First-principles data

| compound | symmetry | case | method | remark | result | expt. |
|---|---|---|---|---|---|---|
| triclinic MgGa₂Se₂Te₂ | P1 | - | DFT-PBEsol | - | heat of formation -0.59 eV per atom | - |
| YScIn2N4 | C2/m | Lu substituting for Sc, 1 in 4 | r2SCAN+rVV10+SOC | - | calculated max. energy gap near EF 1.498 eV; calculated HOMO-LUMO energy gap ΔEHL 1.498 eV | - |
| La4YIn5 | P4/mmm | (110) surface, 8.1 Å film | optB88-vdW | doubtful: the cell's symmetry or starting geometry may have kept it from a lower structure | electronic density of states near the Fermi level (within about 0.2 eV) 1.399 states/eV per atom | - |
| (010)-oriented monoclinic ordered AlP₀.₆As₀.₄ surface | Cm | film thickness 3.9 Å | DFT-HSE06 | - | calculated Eg^dir 3.023 eV | - |
| cubic K₂MnH₆ | Fm3̄m | Al-on-Mn substitution, 1 of 4 replaced | LAK | - | net spin magnetisation per cell 10 μB; maximum local spin moment 3.192 μB | - |
| orthorhombic Ca₂PtO₄ | Pbam | F-on-O substitution (next to 2 Pt), 1 of 16 replaced | DFT-PBEsol | - | net spin magnetisation per cell 1 μB; maximum local spin moment 0.429 μB | - |
| Li2AgMnCl6 | P1 | Se substituting for Cl (site 5 of 6), 5.56% Se | DFT-PBEsol | - | net spin magnetisation per cell 11 μB; maximum local spin moment 3.612 μB | - |
| (101)-oriented tetragonal VWSn surface | I4/mmm | film thickness 6.2 Å | HISS | - | electronic density of states near the Fermi level (within about 0.2 eV) 0.582 states/eV per atom | - |
| trigonal NiPt₃O₈ | P3̄m1 | - | PET-OMat-S (machine-learned potential) | doubtful: it includes the strain energy of another functional's geometry | mixing energy relative to NiO₂ and PtO₂ in the P3̄m1 structure 3.698 meV per atom | - |
| (100)-oriented tetragonal FeIrPt₆ surface | I4/mmm | film thickness 9.6 Å | HISS | doubtful: it includes the strain energy of another functional's geometry | surface formation energy 2.40 J m⁻² | - |
| Ir | R-3m | (0001) surface, 13.3 Å film | DFT-r2SCAN | - | workfunction 5.48 eV | Ir (fcc, Fm-3m): work function 5.27 eV |
| hexagonal Y₃Rh₂PdIn₃ | P6̄2m | - | PET-MAD-S 1.6 (machine-learned potential) | - | bulk modulus B0 94 GPa | - |
| NbCr₂Se₆ | - | neutral Se vacancy (next to 1 Cr and 2 Nb) in a sheet, 27 atoms/cell | DFT (LDA) | - | electronic density of states near the Fermi level (within about 0.4 eV) 0.516 states/eV per atom; spin polarization near EF 13.91 %; net spin magnetisation per cell 9.933 μB; maximum local spin moment 2.431 μB | - |
| (010)-oriented monoclinic MgHg₂Te₃ surface | Cc | film thickness 20.6 Å | HISS | doubtful: it includes the strain energy of another functional's geometry | surface formation energy 0.27 J m⁻² | - |
| CsSr2Nb3O10 | P4/mmm | neutral Sr vacancy, 32-atom cell | DFT-r2SCAN | - | average displacement of first-nearest-neighbor atoms away from the defect site 0.069 angstrom; largest atomic shift in the host crystal 0.139 angstrom | - |
| monoclinic TaNbAsP | Pc | Ti-on-Ta substitution (site 1 of 2), 1 of 8 replaced | PET-OMAD-S (machine-learned potential) | - | substitution energy E_sub -0.64 eV | - |
| YGaGe | P3m1 | (11-20) surface, 10.3 Å film | WC | - | calculated bandgap energy 0.00 eV | - |
| NaScAs2O7 | C2 | - | BEEF-vdW | doubtful: it includes the strain energy of another functional's geometry | heat of formation -1.95 eV per atom | - |
| InGa2P2Sb | Imm2 | (010) surface, 4.1 Å film | DFT-PBEsol | - | surface formation energy 0.53 J m⁻² | - |
| (112̄0)-oriented rhombohedral Ti₄C₃O surface | R3̄m | film thickness 4.6 Å | DFT-PBEsol | - | surface formation energy 3.50 J m⁻² | - |
| PtAgBi2 | P-3m1 | (10-10) surface, 11.5 Å film | DFT-r2SCAN | - | surface formation energy 0.62 J m⁻² | - |
| orthorhombic LuScInF₇ | Immm | - | N12 | - | hole effective mass (harmonic mean over directions) 3.652 mₑ; optical transition energy (median) 8.590 eV | - |
| (101̄1)-oriented trigonal Ce₂N₂Se surface | P3̄m1 | film thickness 15.1 Å | DFT-HSE06 | - | electron affinity (EA) 1.34 eV | - |
| trigonal Hf₆VSb₂ | P31m | neutral Hf vacancy (14-fold site), relative to the pure elements, supercell of 27 atoms | DFT-HSE06 | doubtful: it includes the strain energy of another functional's geometry | formation energy E_f 0.75 eV | - |